DFT results

compound  system  theory  net spin magnetisation per cell [μB]  maximum local spin moment [μB]
B20 CoGe  neutral germanium vacancy, 32-atom simulation cell  mBJ  12.01  1.077